r²SCAN ΔSCF run on amorphous ternary oxide containing indium and zinc in a mole ratio of 5 to 1, O atom (neighbours Zn at 2.00 Å (which has 4 O), In at 2.14 Å (5 O), In at 2.19 Å (5 O), In at 2.23 Å (7 O)), defect-free, quenched sample 3 (remark: not checked against measurements; a learned potential made the glass) finished: O 1s core-level binding energy shift relative to the O average in the defect-free film = -0.11 eV